Computed values

compound  space group  theory  result
C<sub>18</sub>H<sub>17</sub>N<sub>3</sub>O  P2<sub>1</sub>  r2SCAN+rVV10  nearest neighbours (H–N) 1.01 Å; nearest neighbours (C–H) 1.08 Å; nearest neighbours (C–O) 1.24 Å; nearest neighbours (C–N) 1.29 Å; nearest neighbours (C–C) 1.38 Å
Pb<sub>5</sub>Bi<sub>2</sub>Se<sub>2</sub>S<sub>6</sub>  P-3m1  r2SCAN+rVV10  nearest neighbours (Bi–Se) 2.85 Å; nearest neighbours (Pb–S) 2.96 Å
Ag<sub>3</sub>PdF<sub>8</sub>  R-3m  r²SCAN  nearest neighbours (Pd–F) 1.94 Å; nearest neighbours (Ag–F) 2.17 Å
Y2Ru3Si5  Ibam  r²SCAN  nearest neighbours (Ru–Si) 2.37 Å; nearest neighbours (Y–Si) 2.96 Å
TiFeSi  Amm2  r²SCAN  nearest neighbours (Fe–Si) 2.33 Å; nearest neighbours (Ti–Si) 2.56 Å
Sr<sub>3</sub>Pd<sub>3</sub>Al<sub>2</sub>  Pnma  r²SCAN  nearest neighbours (Pd–Al) 2.50 Å; nearest neighbours (Sr–Pd) 3.00 Å
TiVSn  I4/mmm  r²SCAN  nearest neighbours (V–V) 2.73 Å; nearest neighbours (Ti–Sn) 2.77 Å
manganese(III) fluoride (MnF<sub>3</sub>)  Pbam  r2SCAN+U  nearest neighbours (Mn–F) 1.83 Å
K2Li2PaS4  C2/m  r²SCAN  nearest neighbours (Li–S) 2.43 Å; nearest neighbours (Pa–S) 2.74 Å; nearest neighbours (K–S) 3.28 Å
Pd5Te  C2/m  r²SCAN  nearest neighbours (Pd–Te) 2.59 Å
MnIr2Te6  C2/m  r²SCAN  nearest neighbours (Ir–Te) 2.64 Å; nearest neighbours (Mn–Te) 2.69 Å
Sr6In2O  Fm-3m  r²SCAN  nearest neighbours (Sr–O) 2.56 Å; nearest neighbours (Sr–In) 3.77 Å